Computed values

Formula	Space group	Case	Theory	Remark	Result	expt.
HfZrSnS6	P3m1	at 2 GPa	PBE	-	DOS near EF (about ±0.2 eV) 0.397 states/eV per atom	-
cadmium tin telluride CdSnTe2	P4mm, #99	-	TPSS	-	DOS near EF (about ±0.2 eV) 0.363 states/eV per atom	-
Ni-Al compound NiAl	R-3m, #166	-	revPBE	-	DOS near EF (about ±0.2 eV) 0.421 states/eV per atom; mean carrier speed at the Fermi energy 6.107 10⁵ m/s; relative energy E_rel (reference: Amm2 structure) 46.58 meV/atom	-
ZrCu2Cd	Fm-3m	-	PBEsol	-	DOS near EF (about ±0.2 eV) 0.332 states/eV per atom; mean carrier speed at the Fermi energy 5.679 10⁵ m/s	-
Pt3Se4Te2	P3m1, #156	(0001) in-plane biaxial strain of -2%	rev-vdW-DF2	-	DOS near EF (about ±0.2 eV) 0.346 states/eV per atom; total energy per atom referenced to zero strain 9.065 meV/atom; average in-plane stress (tensile positive) -3.284 GPa	-
TaSnS2Se2	-	two-dimensional structure, -1.6% in-plane biaxial strain	PBE	-	DOS near EF (about ±0.2 eV) 0.424 states/eV per atom; total energy per atom referenced to zero strain 3.347 meV/atom; mean in-plane stress (σxx + σyy)/2 (negative in compression) -1.054 N/m	-
palladium silicide Pd2Si	Fm-3m, #225	(001) in-plane biaxial strain of +0.5%	BLYP	-	DOS near EF (about ±0.2 eV) 0.576 states/eV per atom; mean carrier speed at the Fermi energy 6.066 10⁵ m/s; total energy per atom referenced to zero strain -0.596 meV/atom; average in-plane stress (tensile positive) -0.957 GPa	-
TaWCN	R3m, #160	under uniaxial strain of +3% in the [0001] direction, other dimensions fixed	PBE	-	DOS near EF (about ±0.2 eV) 0.301 states/eV per atom; mean carrier speed at the Fermi energy 6.765 10⁵ m/s	-
VSe2	P-3m1	-	PBE+D3(BJ)	not the ground state	DOS near EF (about ±0.2 eV) 0.630 states/eV per atom; mean carrier speed at the Fermi energy 3.383 10⁵ m/s; spin polarisation of the electronic states near the Fermi level -0.60 %; Hill-averaged shear modulus GH 34.68 GPa; modulus of elasticity (Hill average) 81.28 GPa; C11 131.9 GPa	-
Mo2Ti2CN3	R3m	-	r²SCAN	-	DOS near EF (about ±0.2 eV) 0.474 states/eV per atom	-
InBPSb	Pmm2, #25	-	r²SCAN	-	DOS near EF (about ±0.2 eV) 0.421 states/eV per atom; mean carrier speed at the Fermi energy 7.056 10⁵ m/s	-
Rh2AuAg	P2/m	-	PBEsol	-	DOS near EF (about ±0.2 eV) 1.363 states/eV per atom; mean carrier speed at the Fermi energy 3.203 10⁵ m/s	-
lithium silver boride LiAgB2	P-6m2, #187	under 6 GPa pressure	PBEsol	-	DOS near EF (about ±0.2 eV) 0.147 states/eV per atom	-
tantalum tungsten molybdenum carbide TaW2Mo2C5	P3m1, #156	under 6 GPa pressure	PBE	-	DOS near EF (about ±0.2 eV) 0.280 states/eV per atom	-
tantalum titanium carbide TaTi4C5	R-3m, #166	-	r²SCAN	-	DOS near EF (about ±0.2 eV) 0.208 states/eV per atom	-
tantalum selenide TaSe2	-	two-dimensional structure	LDA	-	DOS near EF (about ±0.2 eV) 0.792 states/eV per atom	-
Ag-Cu-Al compound AgCu4Al5	C2/m, #12	-	PBEsol	-	DOS near EF (about ±0.2 eV) 0.208 states/eV per atom	-
potassium yttrium molybdenum oxide KYMo2O6	P4/mmm, #123	-	PBE	-	DOS near EF (about ±0.2 eV) 0.385 states/eV per atom	-
B20 MnSi	P213	-1% biaxial strain in the (001) plane	LDA	-	DOS near EF (about ±0.2 eV) 0.895 states/eV per atom; spin polarisation of the electronic states near the Fermi level -16.84 %; maximum local spin moment 0.748 μB	unstrained MnSi (B20, P213): ordered moment 0.4 μB (for Mn, approximate, helical ordered state)
W	Im-3m	-	PBEsol	-	DOS near EF (about ±0.2 eV) 0.468 states/eV per atom; mean carrier speed at the Fermi energy 8.217 10⁵ m/s; Hill-averaged shear modulus GH 158.4 GPa; modulus of elasticity (Hill average) 408.7 GPa; C11 547.3 GPa; C12 212.3 GPa	shear modulus 152 GPa (single crystal, same in all directions), Young's modulus 410 GPa (bcc, 293 K), C11 523.27 GPa (bcc, single crystal, 300 K), C12 203 GPa (bcc, single crystal)
Ba2GaSbO6	P4/mmm, #123	-	PBEsol	doubtful	DOS near EF (about ±0.2 eV) 0.011 states/eV per atom	-
Ru-Ni-Al compound RuNiAl2	P4/mmm, #123	(110) in-plane biaxial strain of +1%	PBE	-	DOS near EF (about ±0.2 eV) 0.353 states/eV per atom; mean carrier speed at the Fermi energy 5.283 10⁵ m/s	-
Ce-Au-Pd-Cu compound Ce4AuPdCu2	Pmmm, #47	under 2 GPa pressure	PBE	-	DOS near EF (about ±0.2 eV) 2.180 states/eV per atom	-
Ni2NBr	P3m1, #156	-	PBEsol	-	DOS near EF (about ±0.2 eV) 0.979 states/eV per atom	-